First-principles data

DFT (r2SCAN) gives SrIn3Ga2 [Immm] a real part ε1 of the complex permittivity for 633 nm light of -6.6 and an ε2 at 633 nm of 30.
DFT (r2SCAN) gives Zr2Cu3Ga4 [Cmce] a real part ε1 of the complex permittivity for 633 nm light of -2.0 and an ε2 at 633 nm of 19.